With r2SCAN meta-GGA, we obtain for orthorhombic BeCN2 (Fmm2, #42) an ε_∞ of 3.04, a lowest zone-centre optical mode frequency of 142 cm^-1 and a maximum zone-center phonon frequency with LO-TO splitting of 2404 cm^-1.
Calculations on Ba2CaF6 (P-62m) with r2SCAN meta-GGA yield an ε_∞ of 2.47, a frequency of the lowest-lying optical mode of 73 cm^-1 and a frequency of the highest phonon mode of 400 cm^-1.
With r2SCAN meta-GGA, we obtain for B4 magnesium selenide an ε_∞ of 4.23, a lowest zone-centre optical mode frequency of 60 cm^-1, a maximum zone-center phonon frequency with LO-TO splitting of 343 cm^-1 and a mean polar phonon frequency of 270 cm^-1. As measured, MgSe (rock salt, Fm-3m) has an electronic permittivity of 5.9.
With r2SCAN meta-GGA, we obtain for thortveitite (Sc2Si2O7) (C2/m) an ε_∞ of 3.33, a lowest zone-centre optical mode frequency of 139 cm^-1 and a maximum zone-center phonon frequency with LO-TO splitting of 1226 cm^-1.
Calculations on monoclinic RbGeF3 (P2_1/m, #11) with r2SCAN meta-GGA yield an ε_∞ of 2.35, a lowest zone-centre optical mode frequency of 42 cm^-1 and a maximum zone-center phonon frequency with LO-TO splitting of 582 cm^-1.
Calculations on cubic barium yttrium protactinium oxide (Ba2YPaO6) (Fm-3m, #225) with r2SCAN meta-GGA yield an ε_∞ of 4.05.
With r2SCAN meta-GGA, we obtain for CaI3(SCN) (Pmn21) an ε_∞ of 6.52.
With r2SCAN meta-GGA, we obtain for tetragonal strontium zinc molybdenum oxide (Sr2ZnMoO6) (I4/m, #87) an ε_∞ of 4.83, a lowest zone-centre optical mode frequency of 27 cm^-1 and a maximum zone-center phonon frequency with LO-TO splitting of 812 cm^-1.
With r2SCAN meta-GGA, we obtain for cubic perovskite CsHgF3 (Pm-3m, #221) an ε_∞ of 2.95, a lowest zone-centre optical mode frequency of 64 cm^-1 and a maximum zone-center phonon frequency with LO-TO splitting of 412 cm^-1.
Calculations on Cs2I3Br (C2/m) with r2SCAN meta-GGA yield an ε_∞ of 3.69.
Calculations on tetragonal rubidium mercury oxide (Rb2HgO2) (I4/mmm, #139) with r2SCAN meta-GGA yield an ε_∞ of 2.94, a lowest zone-centre optical mode frequency of 61 cm^-1 and a maximum zone-center phonon frequency with LO-TO splitting of 672 cm^-1.
Calculations on RbY(SeO3)2 (Pnma) with r2SCAN meta-GGA yield an ε_∞ of 2.93, a lowest zone-centre optical mode frequency of 42 cm^-1 and a maximum zone-center phonon frequency with LO-TO splitting of 884 cm^-1.
Calculations on SrLaScO4 (Cmcm) with r2SCAN meta-GGA yield an ε_∞ of 4.51, a lowest zone-centre optical mode frequency of -187 cm^-1 and a maximum zone-center phonon frequency with LO-TO splitting of 734 cm^-1.
Calculations on tetragonal potassium aluminium tetrafluoride (KAlF4) (P4/mbm, #127) with r2SCAN meta-GGA yield an ε_∞ of 1.94, a frequency of the lowest-lying optical mode of -39 cm^-1 and a maximum zone-center phonon frequency with LO-TO splitting of 769 cm^-1.
With r2SCAN meta-GGA, we obtain for rhombohedral sodium metatantalate (NaTaO3) (R3m, #160) an ε_∞ of 4.57, a lowest zone-centre optical mode frequency of 30 cm^-1, a maximum zone-center phonon frequency with LO-TO splitting of 875 cm^-1 and a mean polar phonon frequency of 31 cm^-1.
Calculations on LiAl(SO4)2 (C2/m) with r2SCAN meta-GGA yield an ε_∞ of 2.51, a frequency of the lowest-lying optical mode of 65 cm^-1 and a maximum zone-center phonon frequency with LO-TO splitting of 1351 cm^-1.
Calculations on Be(N3)Br (C2/m) with r2SCAN meta-GGA yield an ε_∞ of 2.90.
Calculations on monoclinic ordered Ga0.5Al0.5WO4 (Cm, #8) with r2SCAN meta-GGA yield an ε_∞ of 5.60, a lowest zone-centre optical mode frequency of 132 cm^-1, a maximum zone-center phonon frequency with LO-TO splitting of 883 cm^-1, a wavenumber of the lowest infrared-active vibration of 132 cm^-1 and a static birefringence of 3.09.
Calculations on rhombohedral Bi2GeTe4 (R-3m, #166) with r2SCAN meta-GGA yield an ε_∞ of 25.65.
Calculations on monoclinic lithium scandium bromide (LiScBr4) (P2/c, #13) with r2SCAN meta-GGA yield an ε_∞ of 3.73, a frequency of the lowest-lying optical mode of 44 cm^-1, a maximum zone-center phonon frequency with LO-TO splitting of 332 cm^-1 and a total hyperbolic bandwidth of 160 cm^-1.
Calculations on rhombohedral rubidium bismuth rhenium oxide (Rb2BiReO6) (R3m, #160) with r2SCAN meta-GGA yield an ε_∞ of 3.05, a lowest zone-centre optical mode frequency of -70 cm^-1 and a maximum zone-center phonon frequency with LO-TO splitting of 915 cm^-1.
With HSE06 hybrid DFT, we obtain for rhombohedral lithium lutetium oxide (LiLuO2) (R-3m, #166) an ε_∞ of 3.50, a lowest zone-centre optical mode frequency of 44 cm^-1 and a maximum zone-center phonon frequency with LO-TO splitting of 597 cm^-1.
With r2SCAN meta-GGA, we obtain for trigonal LiBeSi2P (P3m1, #156) an ε_∞ of 11.67, a lowest zone-centre optical mode frequency of 159 cm^-1, a maximum zone-center phonon frequency with LO-TO splitting of 583 cm^-1 and a polar coupling factor 1/ε(∞) − 1/ε(0) of 0.0137.
With r2SCAN meta-GGA, we obtain for orthorhombic Pb3(CN2)S2 (Cmc2_1, #36) an ε_∞ of 8.45.
Calculations on cubic K2TaSbO6 (Fm-3m, #225) with r2SCAN meta-GGA yield an ε_∞ of 4.18, a lowest zone-centre optical mode frequency of 155 cm^-1 and a maximum zone-center phonon frequency with LO-TO splitting of 887 cm^-1.
With r2SCAN meta-GGA, we obtain for ZnWO4 (P2/c) an ε_∞ of 4.94.
With r2SCAN meta-GGA, we obtain for monoclinic GeSi2O6 (C2, #5) an ε_∞ of 2.54, a lowest zone-centre optical mode frequency of 64 cm^-1 and a maximum zone-center phonon frequency with LO-TO splitting of 1196 cm^-1.
With r2SCAN meta-GGA, we obtain for monoclinic Nd2Ti2O5Se2 (C2/m, #12) an ε_∞ of 5.16, a frequency of the lowest-lying optical mode of -5 cm^-1, a maximum zone-center phonon frequency with LO-TO splitting of 921 cm^-1, a maximum principal refractive index n_max of 2.41 and a largest principal Born effective charge of Ti of 5.95 e.
With r2SCAN meta-GGA, we obtain for rhombohedral PdGeS (R3, #146) an ε_∞ of 22.45, a lowest zone-centre optical mode frequency of 113 cm^-1 and a maximum zone-center phonon frequency with LO-TO splitting of 354 cm^-1.
Calculations on tetragonal trisodium niobate (Na3NbO4) (I-42m, #121) with r2SCAN meta-GGA yield an ε_∞ of 2.55, a frequency of the lowest-lying optical mode of 152 cm^-1, a maximum zone-center phonon frequency with LO-TO splitting of 816 cm^-1 and a polar coupling factor 1/ε(∞) − 1/ε(0) of 0.185.
Calculations on cubic lithium calcium antimonide (LiCaSb) (F-43m, #216) with r2SCAN meta-GGA yield an ε_∞ of 6.33.
Calculations on tetragonal mercury niobium oxide (Hg2Nb2O7) (I4_1md, #109) with r2SCAN meta-GGA yield an ε_∞ of 6.56, a lowest zone-centre optical mode frequency of 28 cm^-1, a maximum zone-center phonon frequency with LO-TO splitting of 883 cm^-1 and a mean polar phonon frequency of 32 cm^-1.